DFT results

Q: What does PBEsol give for the (100) surface of SrZnOTe in Cmc21 (4.2 Å film)?
A: The CBM depth below vacuum is 2.8 eV.

Q: What does r2SCAN give for a (100)-oriented tetragonal Ag1 Cu1 Zn2 surface in I-4m2 (9.3 Å thin film)?
A: The mean nearest-neighbour (NN) spacing is 2.608 angstrom, the separation of the film's two opposite outermost atomic planes is 7.622 angstrom and the min. internuclear distance is 2.514 angstrom.

Q: What does r2SCAN give for a (001)-oriented monoclinic Sn2 Sr5 surface in C2/c (8.4 Å thin film)?
A: The ionisation energy is 2.9 eV.

Q: What does HSE06 give for a neutral native Ag interstitial in tetragonal Ag4 Ca1 Pd2 in I4/mmm (pure-element reservoirs, 28-atom supercell) (remark: doubtful: it includes the strain energy of another functional's geometry)?
A: The defect formation energy is 2.8 eV.

Task: estimate the PBEsol result for a neutral Sb vacancy in tetragonal Ca1 Sb1 Sc1 in P4/nmm (pure-element reservoirs, 24-atom supercell).
Answer: defect formation energy 3.7 eV

Task: estimate the r2SCAN+SOC result for a (11-20)-oriented rhombohedral Al1 C2 Nb1 surface in R-3m (9.3 Å thin film).
Answer: near-Fermi-level density of states (DOS, window half-width ≈ 0.2 eV) 0.218 states/eV per atom

Task: estimate the r2SCAN result for neutral antisite Cu on the Au sublattice (site 1 of 5) in tetragonal Au12 Cu3 Mn1 in P4/mmm (cell size N_atoms = 32) (remark: doubtful).
Answer: near-Fermi-level density of states (DOS, window half-width ≈ 0.4 eV) 0.326 states/eV per atom

Q: What does PET-OMAD-S (machine-learned potential) give for Si substituting for C in Ti3CN2 in P21/m (1 in 4)?
A: The substitution energy is 4.0 eV.

Task: estimate the PBEsol result for Al5NP3As in Imm2.
Answer: hole conductivity effective mass (directional harmonic mean) 0.383 m0, Voigt–Reuss–Hill shear modulus 48.68 GPa, aggregate Young's modulus Y (VRH) 124.8 GPa, Poisson's ratio (Hill) 0.281 and empirically estimated Vickers hardness 7.351 GPa

Q: What does LAK give for a Mo-on-Ru substitution in cubic Al1 Cu1 Ru1 in F-43m (x_Mo = 25%) (remark: doubtful: the moment doesn't fit the electron count, so bands are partly filled on this k-mesh)?
A: The net μ_spin per cell is 2.386 μ_B and the maximum atom-resolved spin moment is 0.987 μ_B.

Task: estimate the HSE06 result for monoclinic Li2 Mg1 S3 Se1 Zr1 in Pm (remark: doubtful: it includes the strain energy of another functional's geometry).
Answer: ΔH_mix relative to Li2MgZrSe4 (P2/m) and Li2MgZrS4 (P2/m) 10.97 meV per atom

Task: estimate the r2SCAN result for tetragonal Au3 Ni4 in I4/mmm.
Answer: net magnetization 0.4 μ_B/atom

Q: What does HSE06 give for monoclinic Li2 Na3 O5 Sb1 in Cm?
A: The calculated density is 3.553 g/cm³, the mean nearest-neighbour (NN) spacing is 2.042 angstrom, the lattice constant a is 10.29 angstrom, the lattice parameter b is 4.191 angstrom, the lattice constant c is 6.412 angstrom and the conventional unit cell angle β is 105.9 degrees.

Q: What does PBEsol give for a (11-20)-oriented trigonal Co3 Ni1 Pt2 Si3 surface in P3m1 (7.6 Å thin film)?
A: The WF is 4.9 eV.

Task: estimate the r2SCAN+SOC result for the (100) surface of TaMo in P4/nmm (6.4 Å film) (remark: doubtful).
Answer: near-Fermi-level density of states (DOS, window half-width ≈ 0.2 eV) 0.995 states/eV per atom

Q: What does rVV10 give for an isolated sheet of orthorhombic S3 Se1 Zr2 in Pmn21 (4L)?
A: The energy of cleavage is 0.4 J/m².

Q: What does r2SCAN give for the (100) surface of CdAs2 in P41212 (8.4 Å film)?
A: The surface formation energy is 0.6 J/m².

Q: What does HSE06 give for cubic Be3 Hg1 S4 in P-43m?
A: The calculated band gap is 3.4 eV.

Task: estimate the HSE06 result for a thin film exposing the (0001) face of Cu1 Pt2 (approximately 13 Å thick, with Au on the outermost Pt sites).
Answer: near-Fermi-level density of states (DOS, window half-width ≈ 0.2 eV) 0.309 states/eV per atom

Q: What does MN12-SX give for hexagonal As1 Bi1 Rb6 in P-6m2?
A: The calculated band gap is 0.2 eV.

Q: What does HSE06 give for tetragonal Ca1 Fe2 P1 Si1 in I4mm?
A: The calculated band gap is 0.0 eV.

Task: estimate the r2SCAN result for the (001) surface of V5Al2 in C2/m (6.6 Å film).
Answer: mean nearest-neighbour (NN) spacing 2.470 angstrom, separation of the film's two opposite outermost atomic planes 5.093 angstrom and min. internuclear distance 2.374 angstrom

Q: What does r2SCAN give for an Ag-on-Au substitution in hexagonal Au1 C2 Li1 in P-6m2 (1 out of 12)?
A: The substitution energy is 0.6 eV.

Task: estimate the HSE06 result for a Ge-on-Sn substitution in thoreaulite (Ta2SnO6) (1 out of 4) (remark: doubtful: the cells may differ in a second way, such as a distortion that only some of them made, so their differences needn't come from the stated change).
Answer: average nearest-neighbor distance at the 4-coordinate dopant site 2.141 angstrom